First-principles data

compound; case; theory; remark; isotropic ²⁷Al HFCC [MHz]; ²⁷Al anisotropic hyperfine constant b (A∥ = a + 2b) [MHz]
aluminum nitride; Cd atom occupying an Al lattice site, charge +1, spin 1, about C1 symmetry, nucleus: Al with 4 N at 1.87 to 1.91 Å, 1.91 Å from the atom with the most spin; DD-PBE0 on HSE06 geometries; the isotropic part lacks core polarization; -11.1; 0.48
sapphire (alumina); Nb atom occupying an Al lattice site, charge -1, spin 3/2, about C3 symmetry, nucleus: Al with 6 O at 1.79 to 2.01 Å, 3.24 Å from the atom with the most spin, mean of 3 alike; DD-PBE0 on HSE06 geometries; the isotropic part lacks core polarization; 4.29; 0.51